First-principles data

## monoclinic Ca-Mg-Ni compound CaMg9Ni3 (C2/m)
r²SCAN results
states at the Fermi level per eV per atom of its element (Ca 3d): 0.79
states at the Fermi level per eV per atom of its element (Ni 3d): 0.51